Simulation summary

ZnSe (F-43m) with Br on 6.25% of the Se sites (1.4×10²¹ cm⁻³), periodic array of neutral dopants, at the undoped r2SCAN lattice, no spin-orbit coupling | HSE06 on r2SCAN geometries (remark: not checked against measurements) | ΔEV on doping (host-core aligned): -0.131 eV | Bloch character retained by the valence band edge: 95 % | Br-projected weight of the valence-band edge: 1.7 % | ΔEC on doping (host-core aligned): -0.219 eV | retained spectral weight at the conduction band minimum (CBM): 99 % | projection of the CBM state onto Br: 2.3 %
SiO₂/GaN(1-100), N vacancy (charge -1; 4.4 Å into the GaN from the interface; nearest its centre are Ga at 1.8 Å, Ga at 1.8 Å and Ga at 1.8 Å) in a stack | PBEsol on HSE06 geometries (remark: atoms' shifts narrowly missed their lab check; one small model of the interface) | defect-induced Ga 2p core-level binding energy shift (initial-state approximation, mean of 2 atoms at 1.8 Å from the defect centre, lower-valued of 2 groups there): -0.40 eV | initial-state contribution to the defect-induced Ga 2p binding-energy shift ΔEB of an individual atom 1.8 Å from the defect center (algebraically higher of 2 distinct shifts at that distance): -0.34 eV | initial-state Ga 2p binding energy shift due to the defect, for a single atom 1.9 Å from the defect centre: -0.39 eV | initial-state N 1s binding energy shift due to the defect, for a single atom 2.9 Å from the defect centre: -0.27 eV | change in N 1s binding energy on introducing the defect (initial-state model, 2-atom average at 3.0 Å from the defect centre): -0.27 eV | change in N 1s binding energy on introducing the defect (initial-state model, 2-atom average at 3.1 Å from the defect centre): -0.36 eV
the aqueous cleavage of the Ge-Si bond of GeH-Si at a corner of a ten-atom cage cut from silicon and capped with H, as on a (111) face, with Si elsewhere (a cluster model of SiGe) by OH⁻, 3 further explicit waters, etchant at 1 mol/L, direct path with no adduct | r2SCAN-D4/SMD//B3LYP-D4 (remark: this method missed its lab check; the change with temperature is unreliable; ωB97M-V's barriers for Ge and SiGe are far above those from measured etch rates) | common logarithm of the transition-state theory (TST) rate per bond per second in 1 molar etchant at 80 °C: -6.1
zirconium ad-atom on a free-standing single sheet of hexagonal BN | r2SCAN+rVV10 with spin–orbit coupling (remark: the electrons may not be bound; its spin or shape changed in this method; such values missed their lab check) | acceptor ionization energy (0/1−): 4.91 eV | Fermi-level position of the 0/-1 charge-state transition, with the vacuum level as zero: -1.13 eV
an intermediate of the gas-phase ligand exchange PtH(CH3)2Cp + AlH3 → PtH2(CH3)Cp + AlH2(CH3), singlet, with both the old and the new bonds | ωB97X-D3(BJ) | length of the Pt–C bond that is cleaved in the reaction: 2.30 angstrom | Mayer bond order (MBO) of the Pt–C bond cleaved during the reaction: 0.40 | length of the Al–H bond that is cleaved in the reaction: 1.83 angstrom | Mayer bond order (MBO) of the Al–H bond cleaved during the reaction: 0.32 | d(Pt–H) for the bond formed by the reaction: 1.65 angstrom | Mayer bond order of the new Pt–H bond made by the reaction: 0.54
O₃ adsorbed on GaN(10-10) with one NH₂ on each top Ga and one H on each top N, not dissociated, surface concentration 1.01E14 cm-2 | ωB97M-V//r2SCAN+rVV10 (remark: not checked against measurements; at best metastable, as a reacted form is lower in r2SCAN+rVV10) | binding energy to the surface (negative if bound): -0.18 eV
Al₂O₃ (amorphous, 7.2 surface OH per nm²), C atom (in C2H6In; bonded to 3 H and In; C-In 2.15 Å) of the adsorbed product of the step O-H* + InMe3 → O-InMe2* + CH4, coverage 0.90 × 10¹⁴ cm⁻² | r2SCAN+rVV10 (remark: one small patch, and a learned potential made the glass; the surface is metastable, as it has a lower form; the product may have lower forms) | length of the C–H bond: 1.09 angstrom | height h above the top non-H atom of the adsorbate-free slab: 0.8 angstrom
IGZO (InGaZnO₄) in P2/m, monoclinic, Ga_Zn-Zn_Ga pair, no cation disorder, net spin moment 1 μB in charge state +1 and 0 μB in charge state 0, charge state 0 being a metastable configuration | HSE06 (remark: such values missed their lab check) | effective vibrational quantum ħΩ at charge +1 along the generalized coordinate Q between charge states +1 and 0: 24 meV | lattice relaxation energy in charge state 0, starting from the relaxed structure of charge state +1: 1.04 eV | dimensionless Huang–Rhys coupling constant S for the defect relaxing in charge state 0 from its charge +1 geometry: 28 | effective vibrational quantum ħΩ at charge 0 along the generalized coordinate Q between charge states +1 and 0: 31 meV | FWHM at 0 K of the luminescence from electron capture by a centre of charge +1: 0.50 eV